Computed values

formula & functional & remark & thermochemical threshold at 0 K [eV] \\
\hline
dissociative electron ionisation of an isolated LuS molecule into Lu⁺, neutral S and 2 outgoing electrons & B2GP-PLYP-D3(BJ)//ωB97X-D3(BJ) & not checked against measurements & 10.40 \\
gas-phase dissociative electron attachment e⁻ + GeMeF2 → GeF2 + CH3⁻ & r2SCAN-D4//ωB97X-D3(BJ) & not checked against measurements & 1.15 \\
gas-phase dissociative electron attachment e⁻ + HfMeF2 → HfF2⁻ + CH3 & ωB97M-V//ωB97X-D3(BJ) & not checked against measurements & 2.15 \\
the gas-phase dissociative electron attachment e⁻ + GeMe3(CH2tBu) → GeMe2(CH2tBu)⁻ + CH3 & ωB97M-V//ωB97X-D3(BJ) & not checked against measurements & 2.05 \\